Relaxed structures from a DFT study of Nb on Si's site at the perfect screw dislocation in SiC (F-43m)

They can include metastable forms and reference structures, such as a clean host or a free molecule. Learned potentials proposed many of the starting structures, and made any amorphous part.

The defect in the dipole's cell (C288NbSi287, charge -1, net moment 0.1 μB), relaxed in r2SCAN:
576
Lattice="16.3671 -15.1168 1.5399 15.8743 15.1168 -1.5401 0 0 12.3218" pbc="T T T"
Si 23.153 7.871 -0.741
C 10.641 7.188 -0.571
C 21.359 7.275 -0.583
Si 10.643 5.304 -0.522
Si 12.422 7.829 -0.463
Si 19.552 10.423 -0.454
C 14.235 4.706 -0.384
C 19.58 4.759 -0.436
Si 16.01 5.354 -0.377
C 16.001 7.242 -0.408
Si 17.779 7.889 -0.436
C 12.421 9.713 -0.432
C 17.771 9.777 -0.393
Si 14.195 10.363 -0.36
Si 14.262 2.819 -0.276
C 14.18 12.248 -0.246
Si 15.94 12.907 -0.215
C 10.922 -0.394 0.046
Si 31.338 0.303 0.031
Si 23.087 0.402 -0.038
C 15.881 14.794 -0.018
Si 4.423 0.367 0.072
Si 10.877 -2.282 0.295
Si 21.477 -2.176 0.307
C 4.375 2.247 0.3
Si 27.685 2.778 0.335
C 25.904 2.113 0.428
C 9.127 -2.991 0.525
Si 6.149 2.867 0.503
C 23.388 -5.362 0.642
Si 9.095 -4.819 0.604
C 6.144 4.753 0.58
Si 24.061 5.346 0.703
C 24.064 7.232 0.745
C 7.284 -5.363 0.847
Si 7.939 5.34 0.81
C 7.943 7.229 0.762
Si 25.178 -4.777 0.884
C 25.201 -2.888 0.861
C 22.259 4.779 0.928
Si 9.738 7.831 0.925
Si 22.256 2.918 1.003
Si 20.463 7.906 0.993
C 20.46 9.796 1.041
Si 5.423 -2.139 1.148
C 8.271 -0.462 1.122
C 9.805 2.144 1.07
C 11.552 4.683 1.063
Si 13.332 5.325 1.131
Si 18.684 5.381 1.113
C 13.323 7.212 1.094
C 18.679 7.268 1.088
Si 15.101 7.859 1.132
Si 11.52 10.345 1.095
C 3.651 -2.801 1.207
Si 26.957 -2.262 1.219
C 20.491 2.249 1.212
Si 11.576 2.794 1.174
C 16.909 4.734 1.172
C 15.092 9.745 1.172
Si 16.867 10.396 1.174
C 15.164 2.192 1.301
Si 16.93 2.846 1.278
C 16.841 12.282 1.29
Si 20.482 0.359 1.446
C 26.82 -0.387 1.495
C 18.747 -0.297 1.525
Si 9.948 0.265 1.46
Si 15.223 0.304 1.505
C 13.472 -0.353 1.552
C 5.318 -0.258 1.58
Si 1.753 0.337 1.556
Si 28.645 0.274 1.57
Si 13.516 -2.239 1.743
C 15.409 -12.927 1.757
Si 17.175 -12.271 1.777
C 17.069 -2.839 1.755
Si 18.829 -2.183 1.754
C 28.599 2.159 1.822
Si 3.476 2.874 1.843
C 17.152 -10.386 1.881
Si 13.573 -9.797 1.922
Si 18.927 -9.741 1.94
Si 15.343 -7.261 1.919
C 15.33 -5.376 1.879
Si 17.103 -4.726 1.873
C 11.753 -2.891 1.851
C 22.317 -2.846 1.91
C 11.791 -10.445 1.99
C 13.564 -7.91 1.958
C 18.917 -7.859 1.962
C 20.68 -5.347 2
Si 11.763 -4.774 1.958
Si 8.181 -2.249 2.012
Si 9.983 -7.286 2.126
Si 20.697 -7.223 2.056
C 9.984 -5.408 2.125
Si 22.465 -4.708 2.106
Si 6.998 0.443 2.108
C 7.054 2.307 2.096
Si 24.988 2.807 2.11
C 24.98 4.698 2.171
Si 23.156 7.879 2.339
Si 6.377 -4.696 2.449
C 8.859 4.698 2.422
C 26.105 -5.404 2.462
C 6.385 -2.795 2.544
Nb 24.218 -2.175 2.531
C 23.178 2.309 2.501
Si 8.861 2.805 2.49
Si 21.363 5.391 2.508
C 10.638 7.206 2.509
C 21.363 7.275 2.499
Si 23.123 0.446 2.574
C 19.583 4.759 2.645
Si 10.646 5.316 2.557
Si 12.421 7.837 2.616
Si 17.778 7.887 2.644
C 12.416 9.725 2.648
Si 19.55 10.418 2.625
C 27.885 -2.885 2.748
C 14.232 4.701 2.696
Si 16.008 5.351 2.703
C 16 7.239 2.671
C 17.77 9.774 2.687
Si 14.192 10.369 2.721
Si 2.73 -2.177 2.813
C 12.48 2.158 2.776
C 17.831 2.223 2.838
Si 14.255 2.812 2.805
Si 19.597 2.873 2.752
C 14.172 12.257 2.837
Si 29.647 -2.237 2.851
Si 15.936 12.911 2.867
C 21.422 -0.254 3.013
Si 12.534 0.276 3.042
Si 17.872 0.335 3.035
C 10.73 -0.377 3.131
C 29.594 -0.351 3.052
C 2.632 -0.294 3.063
C 16.125 -0.324 3.072
Si 31.348 0.307 3.091
Si 4.367 0.359 3.144
C 15.87 14.797 3.066
Si 26.064 0.296 3.195
C 18.077 -12.893 3.294
Si 14.502 -12.304 3.33
C 14.416 -2.869 3.299
Si 16.176 -2.21 3.264
C 14.477 -10.415 3.437
Si 16.254 -9.765 3.43
C 18.007 -5.345 3.441
Si 14.437 -4.753 3.412
C 19.738 -2.811 3.366
Si 10.834 -2.253 3.376
Si 21.491 -2.14 3.383
C 4.373 2.249 3.381
Si 27.708 2.811 3.428
C 19.829 -10.36 3.487
C 16.243 -7.879 3.46
Si 12.67 -7.285 3.516
Si 18.021 -7.232 3.485
C 12.664 -5.402 3.484
Si 19.786 -4.704 3.493
C 25.943 2.176 3.535
Si 10.895 -9.805 3.576
Si 21.61 -9.726 3.624
C 10.889 -7.924 3.621
C 21.608 -7.846 3.629
C 9.045 -2.82 3.602
Si 6.138 2.924 3.594
C 23.403 -5.349 3.723
Si 9.066 -4.743 3.682
C 24.395 -0.333 3.68
C 6.141 4.784 3.667
Si 23.4 -7.239 3.784
Si 24.06 5.342 3.783
C 7.946 7.236 3.844
C 24.063 7.23 3.823
C 7.279 -5.346 3.927
Si 7.943 5.349 3.891
Si 25.217 -4.792 3.98
C 22.265 4.755 4.015
Si 9.74 7.831 4.021
C 25.34 -2.964 4.14
Si 22.27 2.869 4.102
C 11.547 4.673 4.141
Si 20.459 7.904 4.073
C 20.453 9.789 4.122
Si 5.425 -2.16 4.226
C 9.785 2.116 4.173
Si 13.329 5.321 4.21
Si 18.683 5.38 4.193
C 13.322 7.21 4.172
C 18.677 7.266 4.168
Si 15.101 7.858 4.211
C 15.093 9.746 4.25
Si 11.524 10.344 4.188
C 3.651 -2.811 4.285
Si 27.044 -2.259 4.331
C 20.497 2.248 4.295
Si 11.566 2.779 4.26
C 16.908 4.734 4.252
Si 16.869 10.397 4.253
C 15.163 2.191 4.378
Si 16.93 2.846 4.356
C 16.844 12.285 4.368
Si 20.539 0.367 4.527
C 13.47 -0.356 4.6
C 27.057 -0.37 4.587
C 5.26 -0.292 4.637
C 18.778 -0.289 4.605
Si 1.752 0.339 4.646
Si 15.219 0.303 4.566
Si 6.98 0.416 4.622
Si 9.902 0.24 4.718
Si 28.75 0.29 4.651
C 15.413 -12.923 4.833
C 17.08 -2.833 4.842
Si 13.512 -2.241 4.812
Si 17.179 -12.268 4.855
C 11.749 -2.897 4.908
Si 18.843 -2.174 4.852
C 28.63 2.174 4.903
Si 3.476 2.875 4.926
C 17.157 -10.382 4.96
Si 13.582 -9.784 5.005
Si 18.933 -9.735 5.019
C 13.571 -7.9 5.041
C 18.926 -7.849 5.042
Si 15.348 -7.254 5.001
C 15.336 -5.37 4.963
Si 11.762 -4.778 5.027
Si 17.11 -4.72 4.957
C 11.806 -10.422 5.075
Si 20.71 -7.212 5.134
C 20.704 -5.324 5.078
C 22.515 -2.806 5.052
Si 9.982 -7.287 5.189
C 9.982 -5.408 5.174
Si 22.496 -4.702 5.192
C 7.043 2.239 5.154
Si 24.967 2.808 5.199
Si 8.174 -2.301 5.269
C 24.409 -0.432 5.281
C 24.972 4.7 5.256
Si 23.153 7.871 5.42
Si 6.366 -4.709 5.538
Si 24.33 -2.277 5.509
C 8.85 4.69 5.501
C 26.11 -5.407 5.575
C 6.366 -2.823 5.646
C 8.262 -0.471 5.607
C 23.168 2.25 5.616
Si 8.84 2.797 5.569
Si 10.644 5.304 5.637
Si 21.359 5.396 5.581
C 10.644 7.187 5.588
C 21.36 7.275 5.576
C 19.581 4.758 5.724
Si 12.424 7.829 5.697
Si 17.78 7.889 5.724
C 12.425 9.714 5.73
Si 19.552 10.423 5.706
Si 19.595 2.873 5.83
C 14.236 4.706 5.775
Si 16.01 5.354 5.783
C 16.001 7.242 5.752
C 17.772 9.778 5.768
Si 14.197 10.364 5.802
C 27.906 -2.89 5.867
Si 2.736 -2.171 5.892
C 12.498 2.161 5.857
C 17.827 2.223 5.917
Si 14.262 2.819 5.884
C 14.187 12.25 5.922
Si 15.944 12.909 5.949
Si 29.656 -2.236 5.953
C 2.662 -0.287 6.147
C 16.11 -0.321 6.148
C 21.383 -0.286 6.116
Si 12.617 0.276 6.119
Si 17.866 0.336 6.106
Si 26.042 0.262 6.092
C 15.885 14.795 6.145
C 10.922 -0.394 6.206
C 29.604 -0.349 6.165
Si 31.35 0.309 6.191
Si 4.424 0.368 6.233
Si 23.093 0.44 6.202
Si 16.172 -2.208 6.342
C 18.077 -12.891 6.376
Si 14.517 -12.29 6.413
C 14.407 -2.863 6.378
C 19.777 -2.81 6.446
C 14.487 -10.406 6.518
Si 16.261 -9.759 6.51
C 16.25 -7.874 6.54
C 18.018 -5.341 6.521
Si 14.434 -4.749 6.492
Si 10.876 -2.282 6.455
Si 21.552 -2.151 6.487
C 4.375 2.248 6.46
Si 27.695 2.792 6.501
C 19.83 -10.356 6.569
Si 12.667 -7.279 6.597
Si 18.028 -7.227 6.566
C 12.657 -5.394 6.565
Si 19.798 -4.696 6.576
C 25.916 2.134 6.6
Si 10.891 -9.799 6.657
Si 21.609 -9.718 6.715
C 10.882 -7.909 6.702
C 21.61 -7.836 6.714
C 9.126 -2.991 6.686
Si 6.149 2.868 6.664
C 6.144 4.754 6.74
C 23.404 -5.34 6.811
Si 9.095 -4.818 6.765
Si 23.404 -7.234 6.867
Si 24.062 5.351 6.866
C 7.944 7.228 6.922
C 24.064 7.236 6.908
C 7.284 -5.362 7.007
Si 7.939 5.339 6.969
Si 25.192 -4.744 7.066
C 22.258 4.791 7.092
Si 9.74 7.823 7.082
C 25.182 -2.824 7.163
C 9.804 2.143 7.23
Si 22.257 2.933 7.173
C 11.553 4.68 7.222
C 18.68 7.269 7.248
Si 20.463 7.906 7.154
C 20.46 9.796 7.201
Si 5.423 -2.139 7.309
C 8.27 -0.462 7.283
Si 11.576 2.793 7.333
C 16.908 4.735 7.332
Si 13.332 5.323 7.291
Si 18.684 5.381 7.273
C 13.324 7.21 7.254
Si 15.102 7.858 7.293
C 15.093 9.744 7.333
Si 11.522 10.339 7.255
Si 16.867 10.395 7.335
C 3.651 -2.801 7.368
Si 26.969 -2.252 7.391
C 20.494 2.251 7.375
Si 16.929 2.847 7.438
C 15.163 2.192 7.461
C 16.843 12.281 7.453
Si 9.948 0.265 7.62
Si 20.482 0.358 7.61
C 13.471 -0.353 7.712
C 26.868 -0.373 7.654
C 5.317 -0.258 7.741
C 18.747 -0.295 7.686
Si 1.756 0.338 7.718
Si 15.222 0.305 7.665
Si 28.666 0.282 7.727
C 15.417 -12.92 7.918
Si 17.181 -12.266 7.938
C 17.082 -2.835 7.915
Si 13.515 -2.238 7.903
Si 18.849 -2.179 7.924
C 17.158 -10.379 8.042
C 15.336 -5.371 8.04
Si 17.111 -4.721 8.034
C 11.752 -2.89 8.011
C 28.608 2.164 7.984
Si 3.477 2.874 8.004
Si 13.579 -9.79 8.083
Si 18.933 -9.733 8.101
C 13.569 -7.904 8.119
C 18.928 -7.847 8.124
Si 15.347 -7.256 8.08
Si 11.763 -4.772 8.119
C 11.797 -10.435 8.151
Si 20.71 -7.207 8.217
C 20.707 -5.317 8.164
C 22.506 -2.788 8.18
Si 8.181 -2.249 8.173
Si 9.984 -7.283 8.288
C 9.984 -5.406 8.286
Si 22.498 -4.693 8.287
Si 6.998 0.442 8.269
C 7.053 2.306 8.257
Si 24.982 2.812 8.276
C 24.98 4.7 8.334
Si 23.156 7.88 8.501
C 26.111 -5.416 8.621
Si 6.377 -4.696 8.61
C 8.859 4.695 8.583
C 6.385 -2.795 8.704
Si 24.302 -2.249 8.729
Si 23.105 0.457 8.666
C 23.174 2.322 8.676
Si 8.86 2.803 8.651
Si 10.646 5.31 8.717
Si 21.361 5.396 8.672
C 10.64 7.197 8.667
C 21.362 7.279 8.662
C 19.581 4.761 8.806
C 16 7.239 8.833
Si 12.422 7.832 8.776
Si 17.778 7.886 8.805
C 12.416 9.718 8.809
C 17.771 9.774 8.848
Si 19.55 10.418 8.787
C 27.884 -2.893 8.913
C 12.48 2.158 8.937
Si 19.594 2.876 8.912
C 14.231 4.701 8.857
Si 16.008 5.351 8.864
Si 14.191 10.365 8.882
Si 2.731 -2.177 8.975
Si 29.646 -2.239 9.016
C 17.829 2.225 8.998
Si 14.254 2.812 8.966
C 14.17 12.253 8.998
Si 15.934 12.909 9.03
C 29.598 -0.353 9.214
C 2.631 -0.295 9.225
C 16.122 -0.323 9.231
C 21.427 -0.255 9.176
Si 12.533 0.276 9.202
Si 17.868 0.337 9.194
C 15.867 14.794 9.23
C 10.73 -0.377 9.292
Si 26.069 0.266 9.313
Si 31.349 0.306 9.254
Si 4.366 0.357 9.306
Si 16.174 -2.21 9.419
C 18.079 -12.892 9.456
Si 14.507 -12.3 9.492
C 14.414 -2.868 9.456
C 19.761 -2.802 9.525
Si 10.834 -2.253 9.536
C 4.372 2.248 9.542
C 14.48 -10.412 9.598
C 19.829 -10.36 9.649
Si 16.257 -9.762 9.591
C 16.246 -7.876 9.621
Si 18.025 -7.228 9.647
C 12.664 -5.402 9.644
C 18.013 -5.341 9.601
Si 14.437 -4.752 9.571
Si 21.532 -2.139 9.577
C 24.386 -0.458 9.634
Si 27.699 2.796 9.587
Si 10.895 -9.804 9.737
Si 12.67 -7.284 9.676
Si 19.792 -4.693 9.656
C 25.927 2.145 9.693
Si 21.609 -9.728 9.785
C 10.889 -7.923 9.782
C 21.607 -7.848 9.791
Si 9.065 -4.743 9.843
C 9.044 -2.82 9.762
Si 6.137 2.92 9.754
C 6.138 4.779 9.828
Si 23.399 -7.249 9.946
C 23.403 -5.366 9.891
Si 24.056 5.342 9.944
C 7.942 7.226 10.005
C 24.062 7.23 9.984
C 7.279 -5.344 10.089
Si 25.215 -4.826 10.134
Si 7.941 5.342 10.052
C 25.246 -2.996 10.195
C 22.261 4.759 10.18
Si 9.739 7.817 10.177
Si 20.458 7.905 10.235
C 9.785 2.116 10.334
Si 22.264 2.873 10.26
C 11.546 4.672 10.304
C 13.321 7.209 10.334
C 18.677 7.266 10.329
C 20.453 9.79 10.284
Si 11.517 10.331 10.346
C 3.652 -2.812 10.447
Si 5.425 -2.16 10.387
Si 11.566 2.778 10.422
C 16.907 4.734 10.413
Si 13.329 5.32 10.372
Si 18.682 5.381 10.354
Si 15.101 7.857 10.373
C 15.093 9.744 10.411
Si 16.868 10.396 10.414
Si 26.995 -2.287 10.463
C 15.162 2.191 10.539
C 20.491 2.251 10.455
Si 16.928 2.847 10.517
C 16.844 12.283 10.529
C 27.038 -0.398 10.728
Si 15.218 0.303 10.727
Si 20.533 0.369 10.681
C 13.469 -0.357 10.761
C 5.26 -0.292 10.798
C 18.772 -0.289 10.762
Si 1.75 0.336 10.809
Si 28.735 0.274 10.807
Si 6.98 0.416 10.784
Si 9.902 0.24 10.879
C 15.413 -12.925 10.995
Si 17.178 -12.27 11.016
C 17.068 -2.835 10.992
Si 13.511 -2.242 10.971
Si 18.829 -2.177 10.997
C 17.155 -10.384 11.122
C 15.332 -5.373 11.122
Si 17.105 -4.722 11.114
C 11.748 -2.897 11.068
C 28.62 2.16 11.062
Si 3.474 2.871 11.087
C 11.799 -10.433 11.235
Si 13.578 -9.79 11.165
Si 18.93 -9.739 11.181
C 13.567 -7.905 11.201
C 18.922 -7.855 11.204
Si 15.345 -7.258 11.161
C 20.692 -5.335 11.241
Si 11.761 -4.778 11.187
C 22.467 -2.827 11.229
Si 9.981 -7.288 11.35
Si 20.704 -7.22 11.296
C 9.981 -5.409 11.335
C 24.377 -0.483 11.31
C 7.043 2.239 11.315
Si 22.478 -4.716 11.356
Si 8.174 -2.301 11.43
Si 24.961 2.795 11.352
C 24.968 4.69 11.414
Si 24.279 -2.32 11.6
C 26.107 -5.43 11.722
Si 6.366 -4.709 11.7
Si 8.84 2.796 11.731
C 8.849 4.689 11.663
Si 21.358 5.396 11.743
C 6.367 -2.822 11.808
C 8.263 -0.471 11.769
C 23.162 2.231 11.769
C 27.88 -2.902 12.008
C 12.498 2.162 12.019
Si 19.591 2.874 11.99
Si 2.736 -2.172 12.053
Si 29.64 -2.244 12.106
C 17.826 2.223 12.078
Si 26.009 0.231 12.217
C 29.585 -0.359 12.327
C 2.661 -0.288 12.309
C 16.109 -0.323 12.308
C 21.37 -0.296 12.274
Si 12.617 0.276 12.28
Si 17.865 0.335 12.265
C 18.074 -12.895 12.538
C 14.404 -2.865 12.537
Si 16.167 -2.21 12.499
Si 14.51 -12.299 12.572
C 19.719 -2.82 12.583
C 14.481 -10.414 12.678
C 19.827 -10.362 12.73
Si 16.255 -9.765 12.671
C 16.242 -7.881 12.701
Si 18.019 -7.235 12.727
C 12.655 -5.397 12.725
C 18.003 -5.351 12.68
Si 14.431 -4.751 12.652
Si 19.777 -4.707 12.733
Si 10.886 -9.806 12.817
Si 12.665 -7.283 12.757
Si 21.605 -9.725 12.876
C 10.879 -7.915 12.863
C 21.603 -7.848 12.875
Si 23.395 -7.247 13.027
